Computed values

Compound & Symmetry & System & Method & Substitution energy [eV] \\
\hline
Cs2PbO2 & P-1 & K substituting for Cs (site 3 of 4), 1 in 16 & r2SCAN+rVV10 & 0.16 \\
IrRuZrSc & F$\bar{4}$3m, No. 216 & Hf at the Sc position, sublattice concentration 1/8 & r2SCAN & 0.23 \\